Formula	Case	Functional	Remark	Result
(101) face of α-cristobalite (SiO2) bearing 4.9 single silanols (≡Si–OH) per square nanometre	reaction O-H* + SiI4 → O-SiI3* + HI (first ligand exchange), periodic cell with a 1.63 nm² cross section	r2SCAN+rVV10	-	ε_HOMO of the product slab relative to the vacuum level after removal of any volatile product -6.88 eV; E_LUMO of the reacted slab vs. vacuum (any gas-phase product removed) -2.82 eV; Δμz per cell (z outward, surface after the step minus surface before, any gaseous product removed) 0.20 e Å
(100)-oriented Si0.5Ge0.5 with a 2×1 surface whose dimer atoms each carry one H	etch step (*Ge)(*Si)(*SiH)GeH + Cl2(g) → (*Ge)(*SiH)GeHCl + *SiCl (Cl2 breaking the Ge-Si back bond), initial d(Ge–H) = 1.54 Å, d(Ge–Si) = 2.40 and 2.46 Å, d(Ge–Ge) = 2.44 Å at the reacting Ge, cleaved bond 2.40 Å, cell area 1.22 nm²	r2SCAN+rVV10	its k-points omit Γ, so the gap may be too wide; one random arrangement of the alloy	energy of the highest occupied state of the initial slab, referenced to vacuum -5.06 eV; lowest unoccupied level of the slab relative to the vacuum level before reaction -3.38 eV; position of the slab's highest occupied electronic level after the step and loss of any gaseous product (vacuum level set to zero) -5.53 eV; E_LUMO − E_vac of the slab (after the step, any gaseous product desorbed) -3.84 eV
Si(111) with a single hydrogen atom chemisorbed on each first-layer silicon atom	etch step I2(g) → I (on a further Si) + I (on a further Si), with the surface's Si-Si parted, and Si-H formed (the first reaction of I2 near the Si-Si back bond of (*Si)3SiI), periodic slab with a lateral area of 1.15 nm²	r2SCAN+rVV10	its k-points omit Γ, so the gap may be too wide	energy of the highest occupied state of the initial slab, referenced to vacuum -5.22 eV; lowest unoccupied level of the slab relative to the vacuum level before reaction -3.80 eV
β-Si3N4(0001) with 6.0 × 10¹⁴ NH2/cm² and 6.0 × 10¹⁴ NH/cm²	etch step (*N)2SiF2 + HCl(g) + NH3(g) → (*N)SiClF2 + *NH + NH3(g) (HCl breaking the Si-N back bond, with NH3 as the proton's relay; once the site has reacted with 1 HF; the site also has a dative bond to *NH2), periodic slab with a lateral area of 1.50 nm²	r2SCAN+rVV10	-	energy of the highest occupied state of the initial slab, referenced to vacuum -4.59 eV; lowest unoccupied level of the slab relative to the vacuum level before reaction -0.72 eV